{"formula": "FeCoPd2", "sg": "Fm-3m", "xc": "PBEsol", "D(E) averaged from about 0.2 eV below to about 0.2 eV above E_F [states/eV per atom]": 1.575, "mean carrier speed at the Fermi energy [10⁵ m/s]": 2.124, "spin polarization near the Fermi level [%]": -86.61, "largest local spin magnetic moment μ_spin [Bohr magnetons]": 3.020}
{"formula": "HfZr₂MoSi₄", "sg": "Pmmm, orthorhombic", "case": "under 10 GPa pressure", "xc": "PBEsol", "D(E) averaged from about 0.2 eV below to about 0.2 eV above E_F [states/eV per atom]": 0.541}
{"formula": "MgAl2CGe", "sg": "P3m1", "case": "+1.2% uniaxial strain along [0001]", "xc": "LDA", "D(E) averaged from about 0.2 eV below to about 0.2 eV above E_F [states/eV per atom]": 0.196, "E_strained − E_unstrained [meV per atom]": 0.915, "longitudinal stress in uniaxial tension (+) or compression (−) [GPa]": 1.082}
{"formula": "ordered PtGe₀.₂₅Si₀.₇₅", "sg": "Pm, monoclinic", "case": "+2.4% (100) biaxial strain", "xc": "PBE", "D(E) averaged from about 0.2 eV below to about 0.2 eV above E_F [states/eV per atom]": 0.286, "E_strained − E_unstrained [meV per atom]": 13.31, "⟨σ_∥⟩ (tension positive) [GPa]": 5.399}
{"formula": "TaGe₂Sb", "sg": "R3m, rhombohedral", "case": "+1% (0001) biaxial strain", "xc": "PBE", "D(E) averaged from about 0.2 eV below to about 0.2 eV above E_F [states/eV per atom]": 0.565, "mean carrier speed at the Fermi energy [10⁵ m/s]": 3.512, "E_strained − E_unstrained [meV per atom]": 1.240, "⟨σ_∥⟩ (tension positive) [GPa]": 1.004}
{"formula": "AlB2-type TiB₂", "sg": "P6/mmm, hexagonal", "case": "under 12 GPa pressure", "xc": "PBEsol", "D(E) averaged from about 0.2 eV below to about 0.2 eV above E_F [states/eV per atom]": 0.119}
{"formula": "ordered TiTa₀.₅Nb₀.₅N₂", "sg": "P2/m, monoclinic", "xc": "PBE", "D(E) averaged from about 0.2 eV below to about 0.2 eV above E_F [states/eV per atom]": 0.442}
{"formula": "Ge₂CTe₆", "sg": "C222, orthorhombic", "xc": "r²SCAN", "remark": "doubtful", "D(E) averaged from about 0.2 eV below to about 0.2 eV above E_F [states/eV per atom]": 0.099}
{"formula": "D022 VPd₃", "sg": "I4/mmm, tetragonal", "xc": "revPBE", "D(E) averaged from about 0.2 eV below to about 0.2 eV above E_F [states/eV per atom]": 0.796, "mean carrier speed at the Fermi energy [10⁵ m/s]": 3.066, "spin polarization near the Fermi level [%]": 39.16, "largest local spin magnetic moment μ_spin [Bohr magnetons]": 0.788}
{"formula": "ZrV", "sg": "Cmmm, orthorhombic", "xc": "LDA", "D(E) averaged from about 0.2 eV below to about 0.2 eV above E_F [states/eV per atom]": 1.652, "mean carrier speed at the Fermi energy [10⁵ m/s]": 3.719, "largest local spin magnetic moment μ_spin [Bohr magnetons]": 0.000}
{"formula": "Ge₇C", "sg": "Amm2, orthorhombic", "xc": "LDA", "D(E) averaged from about 0.2 eV below to about 0.2 eV above E_F [states/eV per atom]": 0.127}
{"formula": "NbSnSe₂Te₂", "sg": "P2/m, monoclinic", "case": "-4.5% (001) biaxial strain", "xc": "LDA", "D(E) averaged from about 0.2 eV below to about 0.2 eV above E_F [states/eV per atom]": 0.429}